DFT results

Q: What does harmonic transition-state theory on r2SCAN+rVV10//rev-vdW-DF2 give for the reaction HCl* + O* → OH* + Cl* on Rh(100) (remark: the same calculation in rev-vdW-DF2 missed its lab check on barriers; no saddle, as the path falls straight to the products; a reactant or product has no intact minimum)?
A: The log10 of the site-normalized backward rate constant in s⁻¹ at unit coverages, 300 °C is -2.6.